DFT results

Sn$_{5}$C$_{4}$Si (Cm) by optB88-vdW -> average volume per atom 19.1 Å^3/atom
Al$_{4}$Ge$_{4}$Te$_{3}$S (Pm) by PET-OMat-S+D3(BJ) (machine-learned potential) -> lowest optical phonon frequency at Γ (imaginary shown as negative) 39.88 cm^-1
Ni$_{5}$Si (Cmmm), (001) plane strained biaxially by +1.6% by PET-OMat-S (machine-learned potential) -> average volume per atom 10.8 Å^3/atom
CsK2Au3Sb2 (R-3m) by PBEsol+D3 -> theoretical E$_{g}$^dir 0.608 eV
Co$_{5}$Ni$_{2}$ (C2/m) by EAM (force field) -> bulk modulus 178 GPa
NbMoO$_{5}$ (P4/n), fixed VMoO$_{5}$ cell by PBEsol+DMFT -> largest persistent d-electron local moment in the paramagnet 0.419 μB, largest equal-time local magnetic moment of any d shell 1.599 μB, mass enhancement factor 1.342
Mn$_{3}$Fe$_{2}$IrSi$_{6}$ (C2/m) by SevenNet-0 (machine-learned potential) -> bulk modulus 225 GPa
SnSiS$_{2}$Se$_{2}$ (C2/m) by r2SCAN+D3(BJ) -> lattice parameter along the a axis 13.60 Å, b 3.539 Å, c lattice constant 6.218 Å, density 4.506 g/cm³, average nearest-neighbor distance 2.448 Å, angle between the a and c axes of the conventional cell 114.7 °